DFT results

With RPBE//rev-vdW-DF2, we obtain for SiH2F on the mixed cobalt/silicon-terminated CoSi2 (110) surface (remark: the same calculation in rev-vdW-DF2 missed its lab check) a formation energy (gas-phase references: HF, SiH4, H2) of -1.57 eV.
With HSE06, we obtain for one Cl atom replacing one O atom in amorphous In-Ga-Zn oxide (In:Ga:Zn atomic ratio 1:1:2) (at an O site originally bonded to Zn at 1.98 Å, In at 2.11 Å, Zn at 2.13 Å, In at 2.21 Å, Fermi level at the conduction band minimum, against ½Cl2 and ½O2) (remark: a learned potential made the glass; not checked against measurements; one site in one model; includes a lasting rearrangement of the glass) a formation energy at charge +1 of 1.81 eV.
With optB88-vdW//rev-vdW-DF2, we obtain for NH2 adsorbed on Ir(111) precovered with 2.9 PF3 per nm² (1.03 nm² cell) (remark: the same calculation in rev-vdW-DF2 missed its lab check on clean surfaces) an E_f (vs. NH3(g), H2(g)) of -0.45 eV and a coverage-induced change in adsorption energy from the clean surface (positive if weaker) of 0.02 eV.
With rev-vdW-DF2, we obtain for CH2CH2OH adsorbed on Ru(0001) precovered with 2.5 acac per nm² (1.59 nm² cell, acac: acetylacetonate) (remark: this method missed its lab check on clean surfaces) a formation energy (gas-phase references: CH4, H2O, H2) of 1.68 eV.
Calculations on N replacing O near the interface of an amorphous SiO2 layer on amorphous InGaZnO4 (1.3 Å into the amorphous SiO2 from interface 1, at a site bonded to 2 Si + 1 Zn, Fermi level at the VBM of amorphous InGaZnO4, against N2 molecules and O2 molecules) with HISS (remark: one site in one model; not checked against measurements) yield a formation energy of the defect with charge q = +1 of 3.88 eV, a formation energy of the defect with charge q = 0 of 5.23 eV and a formation energy of the defect with charge q = -1 of 7.70 eV.
Calculations on interstitial O atom in the vicinity of the a-ZrO2/a-Al2O3 interface (5.3 Å into the amorphous ZrO2 from interface 1, bonded to 1 O + 2 Zr at charge +2, bonded to 3 Zr at charge -2, Fermi level at the VBM of amorphous ZrO2, against O2 molecules) with HISS (remark: one site in one model; the defect moves or rebonds away from this site; not checked against measurements) yield a formation energy of the defect with charge q = +2 of -2.63 eV.
With r²SCAN+rVV10//rev-vdW-DF2, we obtain for cyclo[CH2CHCHCHCHCHCHCH] adsorbed on the mixed Al/Cu termination of η2-CuAl(001), axes labelled b < c < a (remark: the same calculation in rev-vdW-DF2 missed its lab check) an E_f (vs. CH4(g), H2(g)) of 9.13 eV.
With r²SCAN, we obtain for near-interface V_O in a HfO2/SiO2/Si(110) heterostructure (1.9 Å into the amorphous SiO2 from interface 1, the upper (110) face of Si against SiO2, at a site bonded to 2 Si, Fermi level at the VBM of Si, against O2 molecules) (remark: one site in one model; not checked against measurements) a formation energy of the defect with charge q = 0 of 5.07 eV.
Calculations on Zr(C2H5)F3 adsorbed on Al-terminated D023-ZrAl3(110) with r²SCAN+rVV10//rev-vdW-DF2 (remark: the same calculation in rev-vdW-DF2 missed its lab check) yield an energy of formation from Zr(s), CH4(g), HF(g) and H2(g) of -5.98 eV.
With r²SCAN+rVV10//rev-vdW-DF2, we obtain for COOH adsorbed on Rh(111) precovered with 3.0 PF3 per nm² (1.01 nm² cell) (remark: the same calculation in rev-vdW-DF2 missed its lab check on clean surfaces; the slab's lower magnetic state isn't used) a formation energy (gas-phase references: H2O, CH4, H2) of 1.14 eV and a coverage-induced change in adsorption energy from the clean surface (positive if weaker) of -0.07 eV.
With RPBE//rev-vdW-DF2, we obtain for NH adsorbed on Al/Ni-terminated NiAl(110) precovered with 5.3 Al(CH3) per nm² (0.94 nm² cell) (remark: the same calculation in rev-vdW-DF2 missed its lab check on clean surfaces; an adsorbed state may be short-lived) an E_f (vs. NH3(g), H2(g)) of 0.57 eV and a coverage-induced change in adsorption energy from the clean surface (positive if weaker) of 0.39 eV.
With DD-PBE0, we obtain for a single Cl-for-O substitution in a low-density model of amorphous InGaZnO4 at 5.53 g/cm³ (at an O site originally bonded to Ga at 1.85 Å, Zn at 1.93 Å, In at 2.14 Å, Fermi level at the conduction band minimum, against ½Cl2 and ½O2) (remark: a learned potential made the glass; not checked against measurements; one site in one model; includes a lasting rearrangement of the glass) a formation energy at charge +1 of 1.34 eV.
With r²SCAN+rVV10//rev-vdW-DF2, we obtain for CH2C adspecies on the Al termination of Ni2Al3(10-11) (remark: the same calculation in rev-vdW-DF2 missed its lab check) an E_f (vs. CH4(g), H2(g)) of 1.81 eV.
With HISS, we obtain for interstitial C atom in the vicinity of the a-HfO2/a-In3GaZn2O8 interface (0.9 Å into the amorphous In3GaZn2O8 from interface 2, bonded to 3 O at charge +4, bonded to 1 In + 2 O at charge +2, Fermi level at the VBM of amorphous In3GaZn2O8, against graphite) (remark: one site in one model; includes a wider rearrangement of the stack; not converged with the cell's size; its depth differs with its charge; not checked against measurements) a formation energy of the defect with charge q = +4 of -10.54 eV.
Calculations on Ga replacing Hf near the interface of an amorphous HfO2 layer on amorphous InGa3Zn2O8 (1.5 Å into the amorphous HfO2 from interface 2, at a site bonded to 6 O, Fermi level at the VBM of amorphous InGa3Zn2O8, against α-Ga and hcp Hf) with r²SCAN (remark: one site in one model; not checked against measurements) yield a formation energy of the defect with charge q = +1 of 6.71 eV and a formation energy of the defect with charge q = -1 of 7.42 eV.
Calculations on Al on Si's site near the interface of SiO2 on Si0.75Ge0.25(001) strained to Si (1.3 Å into the amorphous SiO2 from interface 1, at a site bonded to 4 O, Fermi level at the VBM of Si0.75Ge0.25, against fcc Al and Si) with r²SCAN (remark: one site in one model; not checked against measurements) yield a formation energy of the defect with charge q = -1 of -0.35 eV.
With rev-vdW-DF2, we obtain for CH2CH2I adsorbed on the Mo(110) surface precovered with 5.3 × 10^14 I atoms/cm² (1.12 nm² cell) (remark: this method missed its lab check on clean surfaces; the layer rearranges into a higher form than its reference, and a lower one may exist) a formation energy (gas-phase references: CH4, HI, H2) of 1.49 eV.
With HISS, we obtain for a Ge vacancy near the Al2O3/Ge(001) interface (3.3 Å into the Ge from interface 1, the upper (001) face of Ge against Al2O3, at a site bonded to 4 Ge, Fermi level at the VBM of Ge, against Ge) (remark: one site in one model; the defect moves or rebonds away from this site; its rebonding leaves an atom further out short of a bond; a charge may be bound only by the small cell; not checked against measurements) a formation energy of the defect with charge q = -1 of 2.90 eV.
With HISS, we obtain for a vacant In site near the interface of Al2O3 with In-terminated InP(001) (6.5 Å into the InP from interface 1, the upper cation-terminated (001) face of InP against Al2O3, at a site bonded to 4 P, Fermi level at the VBM of InP, against tetragonal In) (remark: one site in one model; the defect moves or rebonds away from this site; a hybrid's energy for a metal is a doubtful reference; not checked against measurements) a formation energy of the defect with charge q = 0 of 4.34 eV and a formation energy of the defect with charge q = -1 of 5.93 eV.
With RPBE//rev-vdW-DF2, we obtain for c-CCHCHCHCH/Pt(111) (remark: the same calculation in rev-vdW-DF2 missed its lab check) an E_f (vs. CH4(g), H2(g)) of 7.11 eV.
Calculations on interstitial H near the nitrided SiO2/4H-SiC(11-20) interface (1.4 Å into the amorphous SiO2 from interface 1, bonded to 1 N at charge +1, bonded to 1 Si at charge -1, Fermi level at the VBM of 4H-SiC, against H2 molecules) with HISS (remark: one site in one model; the H stays a proton, with its electrons on the stack's own atoms; not checked against measurements) yield a formation energy of the defect with charge q = 0 of 2.09 eV.
With r²SCAN+rVV10//rev-vdW-DF2, we obtain for CH2C(O)CHCCH on the mixed aluminum/ruthenium-terminated RuAl (110) surface (remark: the same calculation in rev-vdW-DF2 missed its lab check; the slab's lower magnetic state isn't used) a formation energy (gas-phase references: CH4, H2O, H2) of 5.26 eV.
With r²SCAN, we obtain for an O vacancy near the nitrided SiO2/Si(001) interface (0.9 Å into the Si from interface 1, at a site bonded to 2 Si, Fermi level at the VBM of Si, against O2 molecules) (remark: one site in one model; not checked against measurements) a formation energy of the defect with charge q = 0 of 4.67 eV, a formation energy of the defect with charge q = -1 of 7.29 eV and a formation energy of the defect with charge q = -2 of 8.51 eV.
Calculations on interstitial F in amorphous Ga-Zn oxide (Ga:Zn = 5:1) (at a site where it rests at charge -1 as a fluoride ion, with F bonded to Ga at 1.96 Å, Ga at 2.03 Å, Fermi level at the conduction band minimum, against ½F2) with HSE06 (remark: a learned potential made the glass; not checked against measurements; one site in one model; includes a lasting rearrangement of the glass) yield a formation energy at charge -1 of -3.42 eV.
With r²SCAN, we obtain for hydrogen interstitial near the interface between orthorhombic Hf0.5Zr0.5O2(100) and amorphous Al2O3 (5.4 Å into the amorphous Al2O3 from interface 2, bonded to 1 O at charge +1, bonded to 2 Al at charge -1, Fermi level at the VBM of orthorhombic Hf0.5Zr0.5O2, against H2 molecules) (remark: one site in one model; its depth differs with its charge; not checked against measurements) a formation energy of the defect with charge q = -1 of 4.12 eV.
Calculations on CH3C(CH2)NCCH3 on the (101) face of Al/Cu-terminated θ-CuAl2 with r²SCAN+rVV10//rev-vdW-DF2 (remark: the same calculation in rev-vdW-DF2 missed its lab check) yield a formation energy (gas-phase references: CH4, NH3, H2) of 5.34 eV.
With rev-vdW-DF2, we obtain for CHCHN adsorbed on Ni/Si-terminated NiSi(010) (axes b < a < c) (remark: this method missed its lab check) a formation energy (gas-phase references: CH4, NH3, H2) of 2.07 eV.
With r²SCAN+rVV10//rev-vdW-DF2, we obtain for SiH2Cl on Si-terminated IrSi(011) (cell axes b < a < c) pre-covered with 5.1 F/nm² (1.57 nm² cell) (remark: the same calculation in rev-vdW-DF2 missed its lab check on clean surfaces) a formation energy (gas-phase references: SiH4, HCl, H2) of -2.23 eV and a coverage-induced change in adsorption energy from the clean surface (positive if weaker) of 0.47 eV.
With HSE06 (relaxed in HSE06), we obtain for one F atom replacing one O atom in amorphous In-Ga-Zn oxide (In:Ga:Zn atomic ratio 3:2:1) (at an O site originally bonded to Ga at 1.87 Å, Zn at 2.04 Å, Zn at 2.09 Å, In at 2.10 Å, Fermi level at the conduction band minimum, against ½F2 and ½O2) (remark: a learned potential made the glass; not checked against measurements; one site in one model; includes a lasting rearrangement of the glass) a formation energy at charge +1 of -0.77 eV.
Calculations on the H interstitial near the interface between HfO2/SiO2 and Si0.75Ge0.25(001) strained to Si (0.1 Å into the Si0.75Ge0.25 from interface 1, the upper (001) face of Si0.75Ge0.25 against SiO2, bonded to 1 Ge + 1 Si at charge +1, bonded to 1 Si at charge -1, Fermi level at the VBM of Si0.75Ge0.25, against H2 molecules) with HISS (remark: one site in one model; not checked against measurements) yield a formation energy of the defect with charge q = +1 of 0.26 eV, a formation energy of the defect with charge q = 0 of 0.86 eV and a formation energy of the defect with charge q = -1 of 1.87 eV.